compound, symmetry, system, experiment, functional, computed bandgap [eV]
ordered AlP₀.₅As₀.₅, P3m1, -, -, PBEsol0, 2.58
weberite-type Y₃TaO₇, C222₁, -, -, HSE, 5.07
Co₃Pt₂Pd, P4/mmm, -, -, GGA-PBE, 0.00
ordered Zr₀.₂Hf₀.₈N, I4/mmm, -, -, GGA-PBE, 0.00
Al₃GaSb₂As₂, Cmm2, +1.2% (001) biaxial strain, -, HSE06@PBE, 1.03
Tl3SbS3, R3m, +2.25% uniaxial strain along [11-20], unstrained Tl3SbS3 (R3m): band gap 1.8 eV, HSE06@PBE, 1.74
LiAg3H4F8, R-3m, -, -, PBE0@PBE, 4.71
MgSn5O6, P4mm, -0.75% biaxial strain in the (001) plane, -, r2SCAN+rVV10, 0.41